{"formula": "reaction MoO2(acac)2* → MoO2(acac)* + acac* on Mo(110) precovered with 4.6 O per nm²", "case": "1.75 nm² cell, acac: acetylacetonate", "xc": "rev-vdW-DF2", "remark": "DFT didn't follow the whole path; further bonds break past the saddle", "Mo-O bond length in the transition state (breaking bond) [Å]": 3.06, "modulus of the imaginary harmonic frequency of the transition structure on a rigid slab [cm⁻¹]": 37, "net Bader charge of the adsorbate at the transition state [e]": -2.69, "ZPE correction to the forward barrier [eV]": -0.03}